DFT results

Experimentally, SiC (P63mc) has a formation enthalpy of -65.2 kJ/mol (6H, 298 K). PBE+D3(BJ) predicts that 6H-silicon carbide (P63mc starting geometry (form 2)) (remark: doubtful: it includes the strain energy of another functional's geometry) has a formation energy of -0.3 eV per atom.
GGA-PBEsol gives Ga$_2$InAlO$_6$ (R3) a formation energy of -2.1 eV per atom.